DFT results

Sr2FeAsO6 (space group I4/m), spins ferromagnetic by PBEsol (remark: doubtful: the gap is so narrow that the bands may be inverted) → electron effective mass m* 0.59 m0
trigonal Ti3WSe3Te5 (space group P3m1, #156) by TM → density of states within about 0.4 eV of the Fermi energy 0.480 states/eV per atom
B2 RuGa (space group Pm-3m, #221), -1.5% (001) biaxial strain by r²SCAN (remark: doubtful: the result may have an error that comes from the set-up or the analysis; without LO-TO splitting) → highest phonon wavenumber at q = 0 (without LO–TO splitting) 231 cm-1
thortveitite-type In2Ge2O7 (space group C2/m), +4.5% shear strain between [001] and [010] by HSE06 → electron effective mass m* 0.28 m0
monoclinic BClBrI (space group P21/m, #11), +1% (010) biaxial strain by rev-vdW-DF2 → volume 32.3 Å3/atom
NaInAsH (space group P63mc) by LDA → B0 32 GPa
Mn3FeCoGe3 (space group P6322) by r²SCAN → magnetic moment per atom 1.61 μB/atom
cubic Sn3Ga (space group Pm-3m, #221), in the unit cell of Cu3Ga by vdW-DF3-opt1 → density of states within about 0.2 eV of the Fermi energy 0.381 states/eV per atom
monoclinic Cu2Tl2SiGeSe8 (space group C2, #5), in the unit cell of Cu2In2SiGeSe8 by PBEsol → harmonic average of the effective mass of holes over crystal directions 0.141 m0
orthorhombic C2H4S2 (space group Pna21, #33), +2.25% [010]/[100] shear strain by rVV10 (remark: doubtful: the cell may not be fully relaxed) → computed direct band gap 2.000 eV
Ta2GaC MAX phase (space group P63/mmc, #194) by r²SCAN → density of states within about 0.2 eV of the Fermi energy 0.358 states/eV per atom
wurtz-stannite CZSiS, +1.5% [001] uniaxial strain by mBJ → median of the energy distribution of optical transitions 6.816 eV